Calculated properties

Cd2In2O5 [P-3m1], on the lattice of Cd2Au2O5 | RPBE+D3 | calculated smallest direct gap: 0.478 eV